When a TiN(111)/orthorhombic Hf0.5Zr0.5O2/TiN(111) heterostructure with one Zr atom replaced by Ti (interface 1, 2.8 Å from the electrode's outermost plane, site with 6 O neighbours, 6.3×10¹³ per cm²) is calculated with LAK (remark: one site in one model; includes another atom's leaving its site), the defect-to-electrode electron transfer (Bader charge analysis) is -0.02 and the atoms-in-molecules (AIM) net charge on the titanium atom is 1.85 e. We ran GGA-PBEsol on oxygen vacancy in TiN(001)/m-HfO2(010)/TiN(001) stack with 3.7 extra O atoms per nm² (2.0 Å from the terminating plane of the electrode at interface 1, local bonding 2 Hf + 1 Ti, density per area 9.4×10¹³ cm⁻²) (remark: one site in one model; only metastable here) and found that its defect-to-electrode electron transfer (Bader charge analysis) is 0.89. We ran GGA-PBEsol on substitutional F at the O site in amorphous HfO2 between two Ru(0001) electrodes (3.0 Å from the electrode's outer plane at interface 1, in the amorphous HfO2, at a site bonded to 3 Hf + 1 Ru, 10.5×10¹³ per cm²) (remark: one site in one model; the defect moves or rebonds away from this site; includes another atom's leaving its site) and found that its defect-to-electrode electron transfer (Bader charge analysis) is 0.29 and its atoms-in-molecules (AIM) net charge on the fluorine atom is -0.78 e. We ran HSE on V_O in a TaN(001)/m-HfO2(001)/TaN(001) stack (1.9 Å from the terminating plane of the electrode at interface 2, local bonding 2 Hf + 1 Ta, density per area 7.5×10¹³ cm⁻²) (remark: one site in one model; includes another atom's leaving its site; unstable Bader basins) and found that its defect-to-electrode electron transfer (Bader charge analysis) is 0.95. When F in place of O in a stack of (010) monoclinic ZrO2 between (001) TiN electrodes (2.0 Å from the terminating plane of the electrode at interface 1, local bonding 1 Ti + 2 Zr, density per area 9.2×10¹³ cm⁻²) is calculated with GGA-PBEsol (remark: one site in one model), the defect-to-electrode electron transfer (Bader charge analysis) is 0.29 and the atoms-in-molecules (AIM) net charge on the fluorine atom is -0.78 e. When substitutional La at the Al site in amorphous Al2O3 between two Mo(110) electrodes (in a-Al2O3, 8.5 Å from the outermost atomic plane of the electrode at interface 1, coordinated by 4 O, 8.9×10¹³ cm⁻²) is calculated with LAK (remark: one site in one model; unstable Bader basins), the defect-to-electrode electron transfer (Bader charge analysis) is 0.23 and the atoms-in-molecules (AIM) net charge on the lanthanum atom is 2.23 e. When an O vacancy in an W(110)-electrode stack of amorphous HfO2 holding 6.2 more O per nm² (in a-HfO2, 5.7 Å from the outermost atomic plane of the electrode at interface 1, coordinated by 4 Hf, 8.8×10¹³ cm⁻²) is calculated with HSE (remark: one site in one model; includes another atom's leaving its site), the defect-to-electrode electron transfer (Bader charge analysis) is 0.81 and the smallest Hf-Hf separation across the vacancy is 3.64 Å. We ran r²SCAN on H-for-O substitution in the Ru(0001)/a-SiO2/Ru(0001) stack (excess O: 1.1 nm⁻²) (1.3 Å from the terminating plane of the electrode at interface 1, local bonding 1 Ru + 1 Si, density per area 10.5×10¹³ cm⁻²) (remark: one site in one model; the defect moves or rebonds away from this site) and found that its defect-to-electrode electron transfer (Bader charge analysis) is 0.31, its nearest-neighbour distance of the H atom (H–Ru) is 1.8 Å and its atoms-in-molecules (AIM) net charge on the hydrogen atom is -0.27 e.